## aluminium nitride (AlN), pair made of a Li-on-Al substitution and a missing N atom, charge 0, spin 1/2, about Cs symmetry, nucleus: Al with 3 N at 1.82 to 1.84 Å, 3.45 Å from the atom with the most spin
PBEsol on HSE06 geometries results
quadrupole coupling eQVzz/h of ²⁷Al: 25.9 MHz
net spin on the atom (in its Voronoi cell): 0.142 electrons

## adsorbate-free wurtzite-structure ZnO(10-10), ordered monolayer of the phosphonic acid C11H25O3P (R-PO(OH)2 → RPO3H* + H*, R = undecyl, H* on a surface anion), molecules packed at 2.98 per nm², 1 to a cell
BEEF-vdW on rev-vdW-DF2 geometries results
remark: not checked against measurements
reaction energy per molecule (from the uncoated surface and the gas, negative if favourable): -3.52 eV

## gaseous Rh(NH2)F5
r²SCAN-D4//ωB97X-D3(BJ) results
remark: spin-contaminated
energy of the quartet relative to the doublet: 7.1 kJ/mol

## rutile (titanium(IV) oxide), pair made of an Al-on-Ti substitution and a H interstitial defect, charge -1, spin 1/2, about C1 symmetry, nucleus: O with 3 Ti at 1.88 to 2.03 Å, 2.03 Å from the atom with the most spin
hybrid DFT (HSE06) results
net p spin on the atom (in its PAW sphere): -0.007 electrons

## a-In-Ga-O (cation ratio In:Ga = 3:1), In atom (bonded to 5 O and 1 H; to 6 O without the defect; 2.04 Å from the defect) at interstitial H (charge -1; as H on metal; nearest metals In at 1.8 Å, In at 2.0 Å, Ga at 2.9 Å, In at 3.1 Å and In at 3.3 Å)
DFT (r2SCAN) results
remark: not checked against measurements; a learned potential made the glass; usually not the lowest form at this charge; without the cell's charged background, about 0.2 eV higher per unit of positive charge; with the core hole its sign may differ
initial-state In 1s binding-energy shift (relative to its element's mean in the defect-free film): 0.03 eV
initial-state In 1s binding-energy shift (relative to the same atom without the defect): 0.02 eV

## the reaction Al(acac)I2* → AlI2* + acac* on Al-terminated Ni2Al3(10-11), acac: acetylacetonate
r²SCAN+rVV10//rev-vdW-DF2 results
remark: the same calculation in rev-vdW-DF2 missed its lab check; DFT didn't follow the whole path
activation barrier from the adsorbed reactant: 0.85 eV
energy of the transition state relative to the gas-phase reactant: -2.25 eV

## α-cristobalite SiO2(101) with 4.9 single silanols per nm², band of the symmetric C-H stretch of CH3 bonded to Hf (one mode per cell) at the reacting site after the step O-H* + HfCp2Me2 → O-Hf(C5H5)2Me* + CH4, 1.6 nm² cell
rev-vdW-DF2 results
remark: the product may have lower forms
mean length of the stretching bonds: 1.106 Å

## quartz-type germanium(IV) oxide, Al-on-Ge substitution, charge 0, spin 1/2, about C1 symmetry, nucleus: Ge with 4 O at 1.71 to 1.75 Å, 3.48 Å from the atom with the most spin
DD-PBE0 on HSE06 geometries results
remark: HSE06, which gave the structure, may spread the hole too far
quadrupole coupling eQVzz/h of ⁷³Ge: 17.8 MHz
net spin on the atom (in its Voronoi cell): -0.001 electrons

## amorphous In-Ga oxide (In:Ga = 2:1), O atom (bonded to 2 In and 1 Ga; 3.31 Å from the defect) at interstitial H (charge -1; as a hydroxyl; nearest metals In at 2.5 Å, In at 2.6 Å, In at 2.7 Å, Ga at 2.8 Å and Ga at 3.1 Å)
DFT (r2SCAN) results
remark: not checked against measurements; a learned potential made the glass; metals trap two of the electrons, and in HSE06 such forms are almost never as stable as charge +1; includes a lasting rearrangement of the glass; without the cell's charged background, about 0.2 eV higher per unit of positive charge; with the core hole its sign may differ
initial-state O 1s binding-energy shift (relative to its element's mean in the defect-free film): 0.08 eV
initial-state O 1s binding-energy shift (relative to the same atom without the defect): -0.12 eV

## osmium monosilicide (OsSi) (Pm-3m, cubic), freestanding (110) thin film (t = 1.87 nm), number of atomic layers N = 9
PBEsol on rescaled r²SCAN geometries results
remark: not checked against measurements
excess energy over the bulk crystal (0 K): 0.176 eV/atom
excess energy per nominal surface area (0 K): 2.07 J/m²

## a-Ga-Zn-O (cation ratio Ga:Zn = 1:2), O atom (bonded to 2 Ga and 2 Zn; 3.53 Å from the defect) at an O vacancy holding one H (charge -1; as H on metal; the missing O was bonded to 1 Ga and 3 Zn; nearest metals Zn at 1.3 Å, Ga at 1.7 Å, Zn at 2.0 Å, Zn at 2.1 Å and Zn at 3.2 Å)
DFT (r2SCAN) results
remark: not checked against measurements; a learned potential made the glass; it may ionize in a larger cell; metals trap two of the electrons, and in HSE06 such forms are almost never as stable as charge +1; without the cell's charged background, about 0.2 eV higher per unit of positive charge; with the core hole its sign may differ
initial-state O 1s binding-energy shift (relative to its element's mean in the defect-free film): -0.05 eV
initial-state O 1s binding-energy shift (relative to the same atom without the defect): -0.07 eV

## the reaction AlH(CH3)2Cl* → AlH(CH3)Cl* + CH3* on Al/Ru-terminated RuAl(110)
rev-vdW-DF2 results
remark: this method missed its lab check; only an estimate, as no saddle converged; further bonds break past the saddle
activation barrier from the adsorbed reactant: 0.05 eV

## amorphous indium gallium zinc oxide with an atomic ratio of In:Ga:Zn = 1:1:2, Zn atom (bonded to 5 O at 1.97 to 2.45 Å), melt-quench model no. 7, without defects
LAK on r²SCAN geometries results
remark: such values missed their lab check; a learned potential made the glass
quadrupole coupling C_Q of ⁶⁷Zn: 17.3 MHz

## a-HfO<sub>2</sub>/a-In<sub>3</sub>GaZn<sub>2</sub>O<sub>8</sub> stack, O atom (bonded to 1 Zn at 2.01 Å and 3 In at 2.15 to 2.27 Å; 1.5 Å from the defect's centre; 3.4 Å into the amorphous In3GaZn2O8 from the interface) at an O vacancy (charge 0; 4.0 Å into the amorphous In3GaZn2O8 from the interface) in a stack
PBEsol ΔSCF on HSE06 geometries results
remark: atoms' shifts narrowly missed their lab check; one small model of the interface; includes a wider rearrangement of the stack; atoms move off their sites; the defect has rebonded away from its first site
core-level O 1s binding-energy shift (relative to the mean line inside the amorphous In3GaZn2O8 without the defect): -0.10 eV
initial-state part of the O 1s shift (relative to the mean line inside the amorphous In3GaZn2O8 without the defect): 0.37 eV
final-state (screening) part of the O 1s shift (relative to the mean line inside the amorphous In3GaZn2O8 without the defect): -0.47 eV

## SiH<sub>3</sub>N(CH<sub>3</sub>)<sub>2</sub>_ad → SiH<sub>2</sub>N(CH<sub>3</sub>)<sub>2</sub>_ad + H_ad on the (010) facet of ScSi terminated by both Sc and Si (axis lengths c < a < b)
RPBE//rev-vdW-DF2 results
remark: no saddle, as the path falls straight to the products; the top lies below the separated reactants or products
energy of the proposed path's top above the adsorbed reactant: -0.01 eV
energy of the proposed path's top relative to the gas-phase reactant: -0.61 eV

## cubic lanthanum sesquioxide (Ia-3, cubic), Pt interstitial defect
r²SCAN with HSE06 band edges results
remark: a lower state may be missing; spin-orbit coupling matters here, and is left out; less sure for a partly filled d or f shell; r2SCAN misplaces the host's 4f levels; the host's gap may be too narrow; the guest may have taken a host atom's site
transition level above valence band (0/-2): 3.76 eV
transition level below conduction band (0/-2): 1.17 eV

## 4H-SiC (P63mc), Mg on Si's site next to vanadium (V, which isn't a vacancy) on Si's site, 4H polytype, charge 0, spin 1/2, on the hexagonal site of Si and the quasi-cubic site of Si, about C1 symmetry, nucleus: Si with 4 C at 1.85 to 1.89 Å, 1.85 Å from the atom with the most spin, the lower in isotropic coupling's size of 2 such
hybrid DFT (HSE06) results
remark: the isotropic part lacks core polarization
principal ²⁹Si hyperfine value (smallest in size): 24.3 MHz
principal ²⁹Si hyperfine value (middle in size): 24.5 MHz
principal ²⁹Si hyperfine value (largest in size): 25.6 MHz

## CH<sub>3</sub>CH(CH<sub>3</sub>)OH* dissociation to CH<sub>3</sub>CH(CH<sub>2</sub>)OH* + H* on CH<sub>2</sub>CHCH<sub>2</sub>/Ir(111) with 2.9 CH<sub>2</sub>CHCH<sub>2</sub> species/nm², simulation cell of 1.03 nm² in the surface plane
RPBE//rev-vdW-DF2 results
remark: the layer rearranges into a higher form than its reference, and a lower one may exist
energy of the transition state less that on the clean surface, both relative to the gas: 1.13 eV

## hydroxylated α-Al<sub>2</sub>O<sub>3</sub>(0001) (15.3 bridging OH/nm²), band of the Hf-O stretch of O bonded to two Al and Hf (mixed with the Al-O stretch of O bonded to two Al and Hf; one mode per cell) at the reacting site before the step O-HfCl3* + H2O → O-HfCl2(OH)* + HCl (earlier: HfCl4 binds at O-H and loses Cl as HCl), lateral cell size 1.4 nm²
r²SCAN+rVV10 results
remark: such values missed their lab check in r2SCAN+rVV10
harmonic wavenumber: 761 cm-1
harmonic wavenumber with D in place of H: 756 cm-1

## gas-phase protonolysis Rh(Me-amd)(CO)<sub>2</sub> + N<sub>2</sub>H<sub>4</sub> → Rh(NH<sub>2</sub>NH)(CO)<sub>2</sub> + HMe-amd, HMe-amd: N,N'-dimethylacetamidine, Me-amd: N,N'-dimethylacetamidinate
ωB97M-V//ωB97X-D3(BJ) results
remark: this method missed its lab check on transition metals' reaction enthalpies
reaction enthalpy at 298 K: 39.2 kJ/mol
Gibbs energy of reaction at 100 °C and 1 bar: 30.3 kJ/mol
Gibbs energy of reaction at 200 °C and 1 bar: 26.9 kJ/mol
Gibbs energy of reaction at 300 °C and 1 bar: 23.3 kJ/mol
Gibbs energy of reaction at 400 °C and 1 bar: 19.5 kJ/mol

## bond scission in SiH<sub>3</sub>CH<sub>3</sub>* yielding SiH<sub>2</sub>CH<sub>3</sub>* + H* on Si-terminated TaSi<sub>2</sub>(10-12) after adsorption of an additional 11.8 Si atoms nm⁻², simulation cell of 1.53 nm² in the surface plane
r²SCAN+rVV10//rev-vdW-DF2 results
remark: the same calculation in rev-vdW-DF2 missed its lab check on clean surfaces' barriers; it binds differently on the clean surface
energy of the transition state less that on the clean surface, both relative to the gas: 0.97 eV

## monoclinic ZrO2 (P21/c), Ge on Zr's site next to Nb on Zr's site, charge -2, spin 1/2, about C1 symmetry, nucleus: O with 1 Ge at 1.98 Å, 1 Nb at 2.00 Å and 1 Zr at 2.05 Å, 2.0 Å from the atom with the most spin
hybrid DFT (HSE06) results
principal ¹⁷O hyperfine value (smallest in size): 0.28 MHz
principal ¹⁷O hyperfine value (middle in size): 3.82 MHz
principal ¹⁷O hyperfine value (largest in size): 4.59 MHz
core-polarization part of the isotropic ¹⁷O hyperfine coupling: -1.20 MHz

## clean GaAs(001)-c(4×4)α, reaction PH2C(CH3)3(g) → PHC(CH3)3* + H* (dissociative adsorption; PHC(CH3)3 goes to the Ga atom and H to the As atom) at the two atoms of one dimer (bare Ga and bare As), the dimer is the middle one of its block, 1.28 nm² cell
r²SCAN+rVV10 results
length of the new P-Ga bond in the product: 2.32 Å
length of the new H-As bond in the product: 1.51 Å

## Ru(C6H6)(chd) adsorbed on Ru(0001) precovered with 7.5 CO per nm², 1.59 nm² cell, chd: 1,3-cyclohexadiene
rev-vdW-DF2 results
remark: this method missed its lab check on clean surfaces
adsorption energy (negative if bound): -2.04 eV
change in adsorption energy from the clean surface (positive if weaker): -0.28 eV